| Formula | Symmetry | System | Method | Result |
|---|---|---|---|---|
| Ga4N3As | Cm | - | r2SCAN meta-GGA | unit-cell edge length a 12.58 Å; length of lattice vector b 3.374 Å; lattice parameter c 5.885 Å |
| YSc4 intermetallic | I4/mmm | - | r2SCAN meta-GGA | unit-cell edge length a 3.381 Å; lattice parameter c 23.27 Å |
| Ir3InB (iridium indium boride) | Pm-3m | - | r2SCAN meta-GGA | unit-cell edge length a 4.140 Å |
| ScIn2AlN4 | I-4 | - | r2SCAN meta-GGA | unit-cell edge length a 4.798 Å; lattice parameter c 9.611 Å; ρ_calc 5.368 g/cm^3; average distance from each atom to its closest neighbor 1.995 Å; closest atom–atom distance 1.905 Å |
| SnPb4SSe4 | R3m | - | HSE06 hybrid DFT | unit-cell edge length a 4.313 Å; lattice parameter c 52.83 Å; ρ_calc 7.582 g/cm^3; average distance from each atom to its closest neighbor 3.036 Å; closest atom–atom distance 2.948 Å |
| AlGa3P2Sb2 | R3m | - | r2SCAN meta-GGA | unit-cell edge length a 4.106 Å; lattice parameter c 40.38 Å |
| Ca2RhPdN | P4/mmm | - | r2SCAN meta-GGA | unit-cell edge length a 4.970 Å; lattice parameter c 3.742 Å |
| scheelite-type BaMoO4 | I41/a | W substituting for Mo, 1 in 4 | HSE06 hybrid DFT | unit-cell edge length a 5.630 Å; lattice parameter c 12.79 Å; average bond length at the dopant site (4 nearest neighbors) 1.775 Å; per-atom volume change ΔV/V0 0.180 % |
| Nb2O5 (niobium oxide) | C2/m | calcium incorporated on the niobium sublattice (CaNb), substitution level 1/8 | HSE06 hybrid DFT | unit-cell edge length a 9.560 Å; length of lattice vector b 6.555 Å; lattice parameter c 7.000 Å; average bond length at the dopant site (5 nearest neighbors) 2.269 Å; per-atom volume change ΔV/V0 19.71 % |
| SrCa3Ge2 | Pmc21 | - | HSE06 hybrid DFT | unit-cell edge length a 4.903 Å; length of lattice vector b 9.117 Å; lattice parameter c 7.946 Å; ρ_calc 3.302 g/cm^3; average distance from each atom to its closest neighbor 3.077 Å; closest atom–atom distance 2.998 Å |
| TaCoNiSi3 | R3m | As substituting for Si (next to 3 Co and 1 Ni), 1 in 12 | r2SCAN meta-GGA | unit-cell edge length a 3.870 Å; lattice parameter c 19.44 Å; average bond length at the dopant site (4 nearest neighbors) 2.373 Å; per-atom volume change ΔV/V0 0.944 % |
| Ag5Al3 intermetallic | R3m | gallium incorporated on the aluminum sublattice (GaAl) (site 1 of 3), substitution level 1/12 | r2SCAN meta-GGA | unit-cell edge length a 2.924 Å; lattice parameter c 54.10 Å; average bond length at the dopant site (12 nearest neighbors) 2.848 Å; per-atom volume change ΔV/V0 0.041 % |